Simulation summary

Task: estimate the r2SCAN + Landauer transport result for the symmetric Σ17 (530)[001] tilt boundary in bcc W with N atoms at the interface (interstitial, 1.14 solute atoms/nm²) (remark: this method missed its lab check on pure metals' clean boundaries; may not be converged).
Answer: ΔRA relative to the clean boundary 0.010 fΩ m², RA product 1.56 fΩ m², mean electron reflectivity 56.7 % and area-normalised Landauer conductance, G/A 0.3641 ×10¹⁵ S/m²

Task: estimate the PBEsol + Landauer transport result for zinc at a Σ5 (001) twist grain boundary in face-centered cubic iridium (substitutional at Ir site, 1.35 solute atoms/nm²) (remark: the same calculation in r2SCAN missed its lab check on pure metals' clean boundaries; may not be converged).
Answer: ΔRA relative to the clean boundary 0.082 fΩ m², RA product 0.683 fΩ m², mean electron reflectivity 58.2 % and area-normalised Landauer conductance, G/A 0.8526 ×10¹⁵ S/m²

Q: What does r2SCAN + Landauer transport give for H-decorated Σ7 twist boundary on (111) in face-centered cubic Cu (interstitial, 2.58 solute atoms/nm²) (remark: this method missed its lab check on pure metals' clean boundaries; the solute changed the boundary's structure; may not be converged)?
A: The ΔRA relative to the clean boundary is 0.021 fΩ m², the RA product is 0.125 fΩ m², the mean electron reflectivity is 12.3 % and the area-normalised Landauer conductance, G/A is 0.9787 ×10¹⁵ S/m².

Task: estimate the r2SCAN + Landauer transport result for the symmetric Σ17 (530)[001] tilt boundary in bcc Mo with Sc atoms at the interface (substitutional at Mo site, 3.46 solute atoms/nm²) (remark: this method missed its lab check on pure metals' clean boundaries; may not be converged).
Answer: ΔRA relative to the clean boundary 0.058 fΩ m², RA product 0.919 fΩ m², mean electron reflectivity 52.4 % and area-normalised Landauer conductance, G/A 0.5708 ×10¹⁵ S/m²